DFT results

BEEF-vdW gives Ba4BrISe2 in P2/m a N(E) within ~0.4 eV of EF of 0.480 states/eV per atom. DFT-PBEsol gives B substituting for S (site 2 of 2) in Y4CSeS2 in P2/m (1 in 8) a N(E) within ~0.4 eV of EF of 0.284 states/eV per atom. BEEF-vdW gives C_N (site 3 of 3) in Hf3N3Zr in R3m (site fraction 1/12) a N(E) within ~0.4 eV of EF of 0.445 states/eV per atom. DFT-r2SCAN gives B substituting for C in GdCoC in P42/mmc (1 in 8) a N(E) within ~0.4 eV of EF of 0.456 states/eV per atom, a degree of spin polarisation around EF of -24.13 %, a M_tot per cell of 64.9 μB and a largest atomic spin magnetic moment of 6.961 μB. WC predicts that neutral O_i in Ag7Au3Sn in P3m1 (33-atom host supercell) has a N(E) within ~0.4 eV of EF of 0.282 states/eV per atom. DFT-r2SCAN gives AlBa3O9Sn2 in P-3m1 a N(E) within ~0.4 eV of EF of 0.593 states/eV per atom. DFT-PBEsol predicts that Zn_In (next to 3 Pd, 2 Pt and 6 Ti) in In2PdPtTi2 in P-6m2 (site fraction 1/12) has a N(E) within ~0.4 eV of EF of 0.702 states/eV per atom. r²SCAN+D3(BJ)-ATM predicts that purple plague (AuAl2) in Fm-3m has a N(E) within ~0.4 eV of EF of 0.288 states/eV per atom. DFT-r2SCAN predicts that Hf_Sc (next to 3 C) in CGaNSc3 in P-3m1 (site fraction 1/18) has a N(E) within ~0.4 eV of EF of 0.515 states/eV per atom. TASK predicts that GaNiPdSc in F-43m has a N(E) within ~0.4 eV of EF of 0.524 states/eV per atom. r²SCAN+rVV10 predicts that CsCl-type CaPd in Pm-3m has a N(E) within ~0.4 eV of EF of 0.343 states/eV per atom. DFT-r2SCAN predicts that Ni substituting for Nb in NbIr in P4/mmm (1 in 16) has a N(E) within ~0.4 eV of EF of 0.717 states/eV per atom. DFT-r2SCAN predicts that Ti substituting for Zr in Hf2ZrIrAu2Al3 in Amm2 (1 in 4) has a N(E) within ~0.4 eV of EF of 0.490 states/eV per atom. GFN1-xTB (tight binding) predicts that CGe9 in Cm has a N(E) within ~0.4 eV of EF of 0.066 states/eV per atom. r²SCAN+SOC gives Ge3Lu3Ru2 in Cmcm a N(E) within ~0.4 eV of EF of 0.403 states/eV per atom. DFT-r2SCAN gives a neutral Zn vacancy (next to 2 Au, 8 Ni and 2 Zn) in Ni6AuZn5 in P2/m (24-atom cell) a N(E) within ~0.4 eV of EF of 0.588 states/eV per atom.